* sulfur incorporated in the film on the Si site surrounded by 4 Ti and 3 Si atoms (site 1) in wide sample 8 of silicon contacted with amorphous Ti0.50Si0.50: r2SCAN (VASP, unrelaxed) segregation energy from the bulk -1.41 eV, shift of the electron barrier -0.0759 eV
* Σ11(332) copper grain boundary containing an interstitial phosphorus impurity at site 1: LDA (SIESTA, on a learned potential's structure, single-ζ) specific resistance 0.3828 fΩ m²
* C-doped Ru (21-30) GB (interstitial site 1): r2SCAN (VASP, on a learned potential's structure, coarse mesh) segregation energy per defect -1.54 eV, boundary energy 1.07 J/m²
* As-for-Si substitution in layer 1 of wide a-Ti0.50Si0.50/Si interface sample 1 (site 7, NN: 4 Ti + 3 Si): PET-MAD (a learned potential, unrelaxed) segregation energy from the bulk 0.0462 eV